rutile-type TiO2 with 1 Ba and 2 Ta substituted on the Ti sublattice per 16-formula-unit cell (lowest-energy config. found, stress = 0, SG P1, ideal rutile axes, a ≤ b) was studied in LDA (remark: the same calculation in PBEsol on the r2SCAN+rVV10 structure missed its lab check; the rutile cell is partly reconstructed; the rutile cell can't hold a distortion that may lower it), where its aa component of the electronic dielectric tensor equals 6.75, its ε_∞ along b equals 6.86 and its cc component of the high-frequency dielectric tensor ε_∞ equals 7.76.

Within PBEsol on r2SCAN+rVV10 geometries, perovskite BaTiO3 ((001) film clamped to the lattice of SrRuO3, space group P4mm, pseudocubic axes a ≤ b) (remark: this method missed its lab check) is found to have an aa component of the electronic dielectric tensor of 6.29, an ε_∞ along b of 6.29 and a cc component of the high-frequency dielectric tensor ε_∞ of 5.35.